{"formula": "Th3ReC4", "sg": "Pmmm", "xc": "r²SCAN+rVV10", "magnetic moment [μB/atom]": 0.00}
{"formula": "Y2Al25N27", "sg": "I-4m2", "xc": "r2SCAN meta-GGA", "magnetic moment [μB/atom]": 0.00}